{"formula": "Li2VF6", "sg": "P-3m1", "xc": "PBE+D3(BJ)", "remark": "doubtful: the average over energy may be far from the value at the Fermi level itself, and can even change the other way", "density of states N(E) averaged over approximately EF ± 0.2 eV [states/eV per atom]": 0.810}